Relaxed structures from a DFT study of Al substituting for Si at the coincidence interface of tetragonal WSi2(110) with N-terminated TiN(111)

They can include metastable forms and reference structures, such as a clean host or a free molecule. Learned potentials proposed many of the starting structures, and made any amorphous part.

A slab (AlN36Si51Ti27W26), relaxed in r2SCAN with the first 30 atoms held:
141
Lattice="9.0291 0 0 4.4596 7.8509 0 0 0 35.81" pbc="T T F"
Ti 9.008 3.496 12.332
Ti 1.488 0.871 12.423
Ti 7.527 0.857 12.367
Ti 6.018 3.502 12.382
Ti 4.458 6.132 12.35
Ti 7.488 6.1 12.364
Ti 10.525 6.139 12.375
Ti 4.536 0.872 12.461
Ti 3.003 3.52 12.505
N 0.054 0.028 13.44
N 6.02 0.035 13.446
N 10.409 2.684 13.41
N 3.004 5.223 13.431
N 7.472 7.735 13.411
N 4.603 2.68 13.467
N 8.992 5.24 13.517
N 7.53 2.649 13.585
N 6.009 5.255 13.58
Si 9.947 2.996 15.145
W 7.517 4.397 15.073
Si 7.518 1.8 15.235
Si 5.136 3.008 15.206
Si 5.261 5.669 15.233
Si 9.708 5.662 15.187
Si 7.502 7.181 15.15
W 0.703 0.423 15.442
W 5.338 0.416 15.47
W 2.986 4.462 15.484
Si 2.984 1.752 15.637
Si 12.005 7.001 15.594
N 0.003 0.006 6.504
N 3.014 0.007 6.503
N 6.023 0.007 6.506
N 1.491 2.623 6.503
N 4.5 2.623 6.509
N 7.508 2.622 6.502
N 2.977 5.239 6.507
N 5.985 5.239 6.501
N 8.997 5.24 6.499
Ti 6.003 1.746 7.249
Ti 9.016 1.747 7.241
Ti 4.48 4.364 7.25
Ti 7.491 4.364 7.228
Ti 10.502 4.364 7.242
Ti 5.968 6.982 7.24
Ti 8.978 6.983 7.241
Ti 11.988 6.981 7.249
Ti 2.995 1.747 7.25
N 1.522 0.889 8.785
N 4.513 0.888 8.792
N 7.528 0.887 8.778
N 2.999 3.492 8.793
N 6.003 3.5 8.792
N 9.021 3.5 8.786
N 4.487 6.113 8.779
N 7.495 6.121 8.787
N 10.5 6.115 8.782
Ti 0.012 0.014 9.907
Ti 3.028 0.015 9.899
Ti 6.038 0.016 9.918
Ti 1.509 2.629 9.9
Ti 4.508 2.627 9.926
Ti 7.519 2.622 9.881
Ti 2.988 5.245 9.919
Ti 5.99 5.25 9.879
Ti 9.017 5.254 9.875
N 6.024 1.76 11.137
N 9.026 1.759 11.118
N 4.502 4.373 11.137
N 7.501 4.371 11.124
N 10.514 4.376 11.126
N 5.984 6.985 11.118
N 8.995 6.986 11.127
N 3.016 1.759 11.155
N 12.002 6.991 11.154
Si 8.595 5.018 17.496
Si 6.387 1.12 17.641
W 8.632 2.421 17.615
Si 6.397 3.739 17.563
Si 10.872 3.747 17.637
Si 4.117 5.024 17.645
W 6.356 6.332 17.616
Si 8.616 7.625 17.633
Si 1.862 1.098 17.708
W 4.142 2.425 17.689
W 10.857 6.336 17.698
Si 13.13 7.657 17.681
W 0.751 0.453 19.919
W 5.265 0.457 19.919
Si 3.017 1.77 19.919
Si 7.529 1.774 19.887
Si 5.255 3.072 19.92
Si 9.749 3.069 19.895
W 2.985 4.373 19.916
W 7.5 4.379 19.891
Si 5.249 5.693 19.887
Si 9.746 5.687 19.911
Si 7.473 6.983 19.892
Si 11.976 6.984 19.915
Si 1.869 1.102 22.194
Si 6.393 1.103 22.183
W 4.134 2.421 22.18
W 8.636 2.421 22.171
Si 6.39 3.731 22.165
Si 10.896 3.726 22.166
Si 4.104 5.03 22.176
Si 8.615 5.029 22.181
W 6.36 6.336 22.163
W 10.876 6.339 22.186
Si 8.615 7.655 22.171
Si 13.117 7.653 22.184
W 0.769 0.459 24.398
W 5.274 0.453 24.439
Si 3.002 1.747 24.444
Si 9.757 3.065 24.433
W 2.982 4.369 24.442
W 7.511 4.387 24.439
Si 5.249 5.715 24.441
Si 7.482 7.007 24.431
Si 7.533 1.748 24.493
Si 5.262 3.066 24.457
Si 9.762 5.688 24.467
Si 12.005 7.005 24.522
Si 4.114 5.124 26.587
W 6.322 6.353 26.646
Si 1.786 1.033 26.719
W 4.16 2.388 26.685
W 8.644 2.474 26.652
Si 10.925 3.505 26.667
Si 8.486 5.156 26.672
Si 8.602 7.702 26.728
Si 6.397 1.038 26.753
Si 6.354 3.762 26.812
W 10.815 6.263 26.766
Al 13.059 7.732 27.244
W 9.884 4.576 28.603
W 3.368 4.025 28.673
Si 7.733 3.207 28.844
Si 5.118 5.792 28.784
Si 5.454 2.774 29.012
Si 11.615 6.393 29.259

A slab (N36Si52Ti27W26), relaxed in r2SCAN with the first 30 atoms held:
141
Lattice="9.0291 0 0 4.4596 7.8509 0 0 0 35.81" pbc="T T F"
Ti 9.008 3.496 12.332
Ti 1.488 0.871 12.423
Ti 7.527 0.857 12.367
Ti 6.018 3.502 12.382
Ti 4.458 6.132 12.35
Ti 7.488 6.1 12.364
Ti 10.525 6.139 12.375
Ti 4.536 0.872 12.461
Ti 3.003 3.52 12.505
N 0.054 0.028 13.44
N 6.02 0.035 13.446
N 10.409 2.684 13.41
N 3.004 5.223 13.431
N 7.472 7.735 13.411
N 4.603 2.68 13.467
N 8.992 5.24 13.517
N 7.53 2.649 13.585
N 6.009 5.255 13.58
Si 9.947 2.996 15.145
W 7.517 4.397 15.073
Si 7.518 1.8 15.235
Si 5.136 3.008 15.206
Si 5.261 5.669 15.233
Si 9.708 5.662 15.187
Si 7.502 7.181 15.15
W 0.703 0.423 15.442
W 5.338 0.416 15.47
W 2.986 4.462 15.484
Si 2.984 1.752 15.637
Si 12.005 7.001 15.594
N 0.005 0.007 6.504
N 3.015 0.008 6.503
N 6.025 0.008 6.506
N 1.493 2.624 6.503
N 4.502 2.624 6.509
N 7.51 2.623 6.502
N 2.979 5.24 6.507
N 5.986 5.24 6.502
N 8.998 5.241 6.499
Ti 6.005 1.747 7.249
Ti 9.018 1.748 7.241
Ti 4.482 4.365 7.25
Ti 7.493 4.365 7.228
Ti 10.503 4.364 7.242
Ti 5.969 6.983 7.24
Ti 8.98 6.983 7.241
Ti 11.989 6.981 7.249
Ti 2.997 1.748 7.25
N 1.523 0.889 8.785
N 4.514 0.889 8.792
N 7.529 0.887 8.778
N 3 3.493 8.793
N 6.004 3.5 8.792
N 9.022 3.501 8.786
N 4.487 6.113 8.779
N 7.495 6.121 8.787
N 10.5 6.115 8.782
Ti 0.013 0.015 9.907
Ti 3.029 0.015 9.899
Ti 6.039 0.016 9.918
Ti 1.51 2.63 9.9
Ti 4.509 2.628 9.926
Ti 7.52 2.622 9.881
Ti 2.989 5.246 9.919
Ti 5.991 5.25 9.879
Ti 9.018 5.255 9.875
N 6.025 1.76 11.137
N 9.027 1.759 11.118
N 4.503 4.373 11.137
N 7.501 4.371 11.124
N 10.514 4.376 11.126
N 5.984 6.986 11.118
N 8.996 6.986 11.127
N 3.016 1.759 11.155
N 12.002 6.991 11.154
Si 8.594 5.019 17.495
Si 6.386 1.122 17.64
W 8.63 2.423 17.618
Si 6.396 3.741 17.561
Si 10.871 3.749 17.636
Si 4.115 5.026 17.645
W 6.354 6.334 17.619
Si 8.615 7.628 17.632
Si 1.86 1.1 17.708
W 4.141 2.427 17.691
W 10.856 6.338 17.701
Si 13.129 7.659 17.679
W 0.749 0.456 19.922
W 5.263 0.462 19.924
Si 3.015 1.774 19.916
Si 7.528 1.779 19.885
Si 5.253 3.076 19.919
Si 9.746 3.073 19.896
W 2.983 4.376 19.92
W 7.499 4.383 19.898
Si 5.247 5.696 19.886
Si 9.742 5.689 19.909
Si 7.471 6.985 19.891
Si 11.972 6.986 19.915
Si 1.868 1.109 22.176
Si 6.388 1.108 22.172
W 4.128 2.43 22.185
W 8.636 2.423 22.18
Si 6.389 3.74 22.168
Si 10.892 3.733 22.178
Si 4.098 5.033 22.171
Si 8.612 5.033 22.186
W 6.355 6.344 22.17
W 10.871 6.338 22.188
Si 8.614 7.658 22.172
Si 13.118 7.656 22.184
W 0.743 0.46 24.425
W 5.273 0.45 24.422
Si 3 1.752 24.436
Si 9.747 3.07 24.45
Si 5.241 5.698 24.436
Si 7.483 7.012 24.424
Si 7.513 1.768 24.473
Si 5.248 3.067 24.451
W 2.97 4.385 24.466
W 7.51 4.389 24.462
Si 9.764 5.7 24.502
Si 11.984 7.008 24.474
W 4.164 2.396 26.642
W 6.311 6.384 26.608
Si 1.847 1.056 26.737
W 8.652 2.431 26.689
Si 10.955 3.533 26.701
Si 6.371 3.703 26.739
Si 4.112 5.082 26.67
Si 8.531 5.228 26.714
Si 8.614 7.725 26.724
Si 6.387 1.049 26.775
W 10.862 6.35 26.792
Si 13.137 7.726 26.775
W 9.687 4.375 28.623
Si 5.559 5.259 28.679
W 3.243 4.16 28.75
Si 7.555 3.077 28.884
Si 5.275 2.743 29.02
Si 11.174 6.28 29.305
